Crystal; Space group; Functional; Lowest optical phonon frequency at Γ (imaginary shown as negative) [1/cm]
trigonal In2GaPSb2; P3m1, trigonal; MACE-MPA-0 (machine-learned potential); 37.31
orthorhombic ordered Si1.5Ge0.5C; Pmn2_1, orthorhombic; PET-MAD-S 1.6 (machine-learned potential); 111.9